Computed values

## C2H6 adsorbed on the Al-terminated NiAl(100) surface
detailed balance with unit sticking on r2SCAN+rVV10//rev-vdW-DF2 results
remark: the same calculation in rev-vdW-DF2 missed its lab check on binding energies
log10 of the desorption rate constant in s⁻¹ (200 °C): 11.9
log10 of the desorption rate constant in s⁻¹ (300 °C): 12.1
log10 of the desorption rate constant in s⁻¹ (400 °C): 12.1

## CH3OH* on Al-terminated D0₂₃ (tI16) ZrAl3(110)
detailed balance with unit sticking on RPBE//rev-vdW-DF2 results
remark: the same calculation in rev-vdW-DF2 missed its lab check on binding energies
log10 of the desorption rate constant in s⁻¹ (200 °C): 13.1
log10 of the desorption rate constant in s⁻¹ (300 °C): 13.6
log10 of the desorption rate constant in s⁻¹ (400 °C): 13.9

## Al(CH3)Cl2 adsorbed on Al/Cu-terminated η2-CuAl(001) (axes b < c < a)
detailed balance with unit sticking on RPBE//rev-vdW-DF2 results
remark: the same calculation in rev-vdW-DF2 missed its lab check on binding energies
log10 of the desorption rate constant in s⁻¹ (200 °C): 4.7
log10 of the desorption rate constant in s⁻¹ (300 °C): 6.9
log10 of the desorption rate constant in s⁻¹ (400 °C): 8.3

## adsorbed AlH2(N(CH3)2) on RuAl(110) with Al/Ru termination
detailed balance with unit sticking on r2SCAN+rVV10//rev-vdW-DF2 results
remark: the same calculation in rev-vdW-DF2 missed its lab check on binding energies; the slab's lower magnetic state isn't used
log10 of the desorption rate constant in s⁻¹ (200 °C): -28.9
log10 of the desorption rate constant in s⁻¹ (300 °C): -21.0
log10 of the desorption rate constant in s⁻¹ (400 °C): -15.6